compound & space group & system & method & remark & ΔEf [eV] \\
\hline
Sr2Ag2ZrS5 & C2/m & neutral Ag vacancy, 30-atom cell, from the pure elements & mBEEF & - & 0.75 \\
ZnInScSe3 & Cmcm, orthorhombic & neutral antisite In on the Zn sublattice, 36-atom supercell, referenced to the pure elements & PBEsol & - & 1.47 \\
Zn6CdMgO8 & P3m1, trigonal & neutral Zn-site vacancy (site 2 of 2), 32-atom supercell, referenced to the pure elements & r2SCAN+D3(BJ) & - & 6.28 \\
Sn4CuAg3La2 & P-4m2, tetragonal & neutral antisite Sn on the Ag sublattice (4-fold site), 30-atom supercell, referenced to the pure elements & PBEsol & doubtful & 0.66 \\
Ni3PtCa2 & R-3m, rhombohedral & neutral interstitial C, 24-atom supercell, referenced to the pure elements & HSE06 & doubtful: it includes the strain energy of another functional's geometry & 0.19 \\
ordered Ba0.5Sr0.25Ca0.25 & P4mm, tetragonal & neutral antisite Ba on the Ca sublattice, 32-atom supercell, referenced to the pure elements & LDA & doubtful: it includes the strain energy of another functional's geometry & -0.30 \\
W4V9 & R-3m, rhombohedral & neutral vanadium-site vacancy (6-fold site), 52-atom host supercell, V-rich regime & r2SCAN+SOC & doubtful: it includes the strain energy of another functional's geometry & 2.40 \\
SnPt9Zr2 & P4/mmm, tetragonal & neutral Pt-site vacancy (site 2 of 4), 24-atom supercell, referenced to the pure elements & PBEsol & - & 2.19 \\
ZnAu8Hf2 & C2/m, monoclinic & neutral Zn interstitial, 33-atom supercell, referenced to the pure elements & vdW-DF3-opt1 & doubtful: it includes the strain energy of another functional's geometry & 0.27 \\
ZnCd5Mg2S8 & Cm, monoclinic & neutral antisite Zn on the Cd sublattice (site 1 of 5), 32-atom supercell, referenced to the pure elements & PBEsol & doubtful: it relaxed to a cell whose proportions differ from the given one's by over 8% & -0.24 \\
TaTiCN & R3m, rhombohedral & neutral interstitial B, 28-atom supercell, referenced to the pure elements & vdW-DF-cx & doubtful: it includes the strain energy of another functional's geometry & 3.48 \\
Sn7Ge9 & Cm & neutral Sn vacancy (site 4 of 7), 48-atom cell, Sn-rich & PBEsol & - & 1.90 \\
CrCuBaAs2 & I-4m2, tetragonal & neutral antisite Cr on the Cu sublattice, 25-atom supercell, referenced to the pure elements & r2SCAN+rVV10 & doubtful: it includes the strain energy of another functional's geometry & 0.07 \\
Sc4PtAu3 & Pmmm & neutral Au-on-Sc antisite (next to 6 Au, 2 Pt and 6 Sc), 32-atom cell, from the pure elements & PET-OMat-S (machine-learned potential) & - & 0.05 \\
Ni3Pt4 & R3, rhombohedral & neutral antisite Pt on the Ni sublattice, 28-atom host supercell, Pt-rich regime & N12 & doubtful: it includes the strain energy of another functional's geometry & -0.10 \\
AlCu2Pt2 & R-3m, rhombohedral & neutral Al-site vacancy, 35-atom supercell, referenced to the pure elements & HSE06 & doubtful: it includes the strain energy of another functional's geometry & 0.74 \\
Al2In6P7Sb & R3m, rhombohedral & neutral antisite Sb on the In sublattice (site 4 of 6), 48-atom supercell, referenced to the pure elements & LDA & doubtful: it includes the strain energy of another functional's geometry & 1.23 \\
Ga4AgBa2Ge3 & P-4m2, tetragonal & neutral Ga-site vacancy (site 1 of 3), 30-atom supercell, referenced to the pure elements & LDA & doubtful: it includes the strain energy of another functional's geometry & 0.41 \\
Al2Ga2TeSe3 & P3m1, trigonal & neutral Al-site vacancy (site 2 of 4), 48-atom supercell, referenced to the pure elements & HSE06+D3(BJ) & doubtful: it includes the strain energy of another functional's geometry & 3.52 \\
Ta2Zr & Fd-3m, cubic & neutral Ta-site vacancy, 24-atom host supercell, Ta-rich regime & r2SCAN+SOC & doubtful: it includes the strain energy of another functional's geometry & 1.71 \\
Mo5Ta3 & I4mm, tetragonal & neutral antisite Mo on the Ta sublattice (next to 10 Mo and 4 Ta), 32-atom host supercell, Mo-rich regime & PBEsol & - & -0.36 \\
Pt7ScCa2P3 & I-4m2, tetragonal & neutral Pt-site vacancy (site 2 of 4), 26-atom supercell, referenced to the pure elements & OFR2 & doubtful: it includes the strain energy of another functional's geometry & 1.70 \\
Al3AuCa3Ge2 & P31m, trigonal & neutral Al-site vacancy, 27-atom supercell, referenced to the pure elements & PBEsol & - & 1.38 \\
LiRbSiF6 & P312, trigonal & neutral F-site vacancy, 27-atom supercell, referenced to the pure elements & r2SCAN & - & 6.61 \\